Computed values

the reaction Ru(chd)* → Ru(cyclo[CH2CHCHCHCHCH])* + H* on Ru(10-15), chd: 1,3-cyclohexadiene by harmonic transition-state theory on r2SCAN+rVV10//rev-vdW-DF2 (remark: the same calculation in rev-vdW-DF2 missed its lab check on barriers) => log10 of the forward rate constant in s⁻¹ at 200 °C 10.3, log10 of the forward rate constant in s⁻¹ at 300 °C 10.7, log10 of the forward rate constant in s⁻¹ at 400 °C 11.1, log10 of the backward rate constant in site⁻¹ s⁻¹ at 300 °C and unit coverages 5.9
reaction step from N(CH3)2* and N2H4* to HN(CH3)2* and NH2NH* on the Mo(110) facet by harmonic transition-state theory on RPBE//rev-vdW-DF2 => log₁₀(k1/s⁻¹), forward step, per site with θ = 1 for each adsorbed reactant, T = 200 °C 7.8, log₁₀(k1/s⁻¹), forward step, per site with θ = 1 for each adsorbed reactant, T = 300 °C 8.6, log₁₀(k1/s⁻¹), forward step, per site with θ = 1 for each adsorbed reactant, T = 400 °C 9.2, log10 of the backward rate constant in site⁻¹ s⁻¹ at 300 °C and unit coverages 3.4